DFT results

When cubic BaF<sub>2</sub> (space group Fm-3m, cubic) (+1.5% [110] uniaxial strain) is calculated with GGA-PBEsol, the density is 4.941 g cm⁻³, the mean nearest-neighbour distance is 2.664 Å, the minimum distance from Ba to its nearest neighbors is 2.664 Å, the distance from Ba to its farthest first-shell neighbor is 2.685 Å and the average transverse strain is -0.468 %. In experiments on unstrained BaF2 (fluorite, Fm-3m), the density is 4.894 g/cm³ (from X-ray cell).
When In<sub>2</sub>Au (space group Fm-3m, cubic) (-0.5% [001] uniaxial strain) is calculated with GGA-PBEsol, the density is 10.12 g cm⁻³, the mean nearest-neighbour distance is 2.833 Å, the minimum distance from Au to its nearest neighbors is 2.833 Å, the distance from Au to its farthest first-shell neighbor is 2.833 Å and the average transverse strain is 0.220 %. In the lab, unstrained In2Au (Fm-3m) shows a density of 10.3 g/cm³.
We ran GGA-PBEsol on SnTa<sub>6</sub>Sb (space group Pm-3, cubic) and found that its density is 15.19 g cm⁻³, its mean nearest-neighbour distance is 2.695 Å, its lattice parameter along the a axis is 5.253 Å, its average distance d<sub>avg</sub> from Sb to the 12 nearest atoms is 2.934 Å and its average distance d<sub>avg</sub> from Sn to the 12 nearest atoms is 2.939 Å.
When GaScN<sub>2</sub> (space group P3m1, trigonal) is calculated with GGA-PBEsol, the density is 4.645 g cm⁻³, the mean nearest-neighbour distance is 1.984 Å, the lattice parameter along the a axis is 3.358 Å, the lattice constant c is 5.223 Å and the avg. NN distance at the Ga site (4 neighbors) is 1.996 Å.
We ran GGA-PBEsol on A15 V<sub>3</sub>Sb and found that its density is 7.892 g cm⁻³, its mean nearest-neighbour distance is 2.507 Å, its lattice parameter along the a axis is 4.871 Å and its avg. NN distance at the Sb site (12 neighbors) is 2.723 Å. As measured, it has a = 4.932 Å (A15).
We ran GGA-PBEsol on SrMg (space group Pm-3m, cubic) and found that its density is 2.639 g cm⁻³, its mean nearest-neighbour distance is 3.576 Å, its lattice parameter along the a axis is 4.130 Å and its avg. NN distance at the Sr site (8 neighbors) is 3.576 Å. Measurements on it find a = 3.908 Å (CsCl type).
We ran GGA-PBEsol on W7Ti (space group P-4m2) and found that its density is 17.45 g cm⁻³, its mean nearest-neighbour distance is 2.582 Å, its lattice parameter along the a axis is 5.042 Å, its lattice constant c is 4.996 Å and its avg. NN distance at the Ti site (14 neighbors) is 2.920 Å.
When PbMg2N2 (space group P-3m1) is calculated with GGA-PBEsol, the density is 6.539 g cm⁻³, the mean nearest-neighbour distance is 2.255 Å, the lattice parameter along the a axis is 3.590 Å, the lattice constant c is 6.458 Å and the avg. NN distance at the Pb site (6 neighbors) is 2.814 Å.
When CsCl-type SiRu (space group Pm-3m) is calculated with GGA-PBEsol, the density is 8.703 g cm⁻³, the mean nearest-neighbour distance is 2.520 Å, the lattice parameter along the a axis is 2.910 Å and the avg. NN distance at the Si site (8 neighbors) is 2.520 Å. In the lab, SiRu (Pm-3m) shows a density of 8.5 g/cm³ (β, B2) and a = 2.909 Å (CsCl type).
We ran GGA-PBEsol on Ga<sub>4</sub>NAs<sub>3</sub> (space group P-43m, cubic) and found that its density is 5.548 g cm⁻³, its mean nearest-neighbour distance is 2.199 Å, its lattice parameter along the a axis is 5.371 Å and its avg. NN distance at the N site (4 neighbors) is 2.062 Å.
We ran GGA-PBEsol on B2 TiRu (space group Pm-3m) (+1% biaxial strain in the (110) plane) and found that its density is 8.652 g cm⁻³, its mean nearest-neighbour distance is 2.632 Å, its minimum distance from Ru to its nearest neighbors is 2.632 Å, its distance from Ru to its farthest first-shell neighbor is 2.664 Å and its relative change in the (110) interplanar spacing is -0.861 %.
We ran GGA-PBEsol on Hf2TiC2N (space group P-3m1) and found that its density is 10.90 g cm⁻³, its mean nearest-neighbour distance is 2.228 Å, its lattice parameter along the a axis is 3.175 Å, its lattice constant c is 7.730 Å and its avg. NN distance at the Ti site (6 neighbors) is 2.208 Å.
We ran GGA-PBEsol on MgHgSeTe (space group Pmm2, orthorhombic) and found that its density is 5.852 g cm⁻³, its mean nearest-neighbour distance is 2.662 Å, its lattice parameter along the a axis is 4.451 Å, its lattice parameter b is 4.472 Å, its lattice constant c is 6.151 Å and its avg. NN distance at the Mg site (4 neighbors) is 2.681 Å.
We ran GGA-PBEsol on 3C-GaP and found that its density is 4.161 g cm⁻³, its mean nearest-neighbour distance is 2.354 Å, its lattice parameter along the a axis is 5.437 Å and its avg. NN distance at the P site (4 neighbors) is 2.354 Å. When GaP (F-43m) is measured, the density is 4.13 g/cm³ (theoretical density) and a = 5.447 Å (cubic, 77 K).
When VZrC<sub>2</sub> (space group P4/mmm, tetragonal) is calculated with GGA-PBEsol, the density is 6.365 g cm⁻³, the mean nearest-neighbour distance is 2.190 Å, the lattice parameter along the a axis is 3.146 Å, the lattice constant c is 4.380 Å and the avg. NN distance at the V site (6 neighbors) is 2.213 Å.
When InGaSb2 (space group P4/mmm) is calculated with GGA-PBEsol, the density is 6.970 g cm⁻³, the mean nearest-neighbour distance is 2.926 Å, the lattice parameter along the a axis is 4.175 Å, the lattice constant c is 5.851 Å and the avg. NN distance at the Sb site (6 neighbors) is 2.943 Å.
We ran GGA-PBEsol on Heusler InPd<sub>2</sub>Sc (space group Fm-3m, cubic) and found that its density is 9.065 g cm⁻³, its mean nearest-neighbour distance is 2.809 Å, its lattice parameter along the a axis is 6.487 Å and its avg. NN distance at the In site (8 neighbors) is 2.809 Å.
When Cu3Au-type Ir<sub>3</sub>Hf (ε<sub>biax</sub> = +1.2% in the (001) plane) is calculated with GGA-PBEsol, the density is 20.52 g cm⁻³, the mean nearest-neighbour distance is 2.774 Å, the minimum distance from Ir to its nearest neighbors is 2.774 Å, the distance from Ir to its farthest first-shell neighbor is 2.808 Å and the relative change in the (001) interplanar spacing is -1.231 %.
We ran GGA-PBEsol on TaP (space group P-6m2, hexagonal) and found that its density is 11.36 g cm⁻³, its mean nearest-neighbour distance is 2.519 Å, its lattice parameter along the a axis is 3.284 Å, its lattice constant c is 3.318 Å and its avg. NN distance at the Ta site (6 neighbors) is 2.519 Å. In experiments on TaP (I41md), the density is 11.1 g/cm³.
When L12 Rh<sub>3</sub>Hf is calculated with GGA-PBEsol, the density is 13.71 g cm⁻³, the mean nearest-neighbour distance is 2.753 Å, the lattice parameter along the a axis is 3.893 Å and the avg. NN distance at the Rh site (12 neighbors) is 2.753 Å. Experiment gives Rh3Hf (Pm-3m) a = 3.911 Å (Cu3Au type).
When TiWN (space group Pmn2<sub>1</sub>, orthorhombic) is calculated with GGA-PBEsol, the density is 11.51 g cm⁻³, the mean nearest-neighbour distance is 2.058 Å, the lattice parameter along the a axis is 2.920 Å, the lattice parameter b is 5.192 Å, the lattice constant c is 4.676 Å and the avg. NN distance at the W site (3 neighbors) is 2.099 Å.
We ran GGA-PBEsol on rock-salt NaCl (space group Fm-3m) (-0.8% uniaxial strain along [110]) and found that its density is 2.224 g cm⁻³, its mean nearest-neighbour distance is 2.791 Å, its minimum distance from Cl to its nearest neighbors is 2.791 Å, its distance from Cl to its farthest first-shell neighbor is 2.799 Å and its average transverse strain is 0.232 %. Measurements on unstrained NaCl (rock salt, Fm-3m) find a density of 2.165 g/cm³.
We ran GGA-PBEsol on Li4H3I (space group Pm-3m) and found that its density is 2.111 g cm⁻³, its mean nearest-neighbour distance is 2.494 Å, its lattice parameter along the a axis is 4.987 Å, its average distance d<sub>avg</sub> from H to the 6 nearest atoms is 2.494 Å and its average distance d<sub>avg</sub> from I to the 6 nearest atoms is 2.494 Å.
We ran GGA-PBEsol on cubic spinel Al<sub>2</sub>ZnS<sub>4</sub> and found that its density is 3.312 g cm⁻³, its mean nearest-neighbour distance is 2.343 Å, its lattice parameter along the a axis is 9.976 Å and its avg. NN distance at the S site (4 neighbors) is 2.384 Å. In experiments on it, the density is 3.3 g/cm³ (spinel) and a = 9.968 Å (spinel).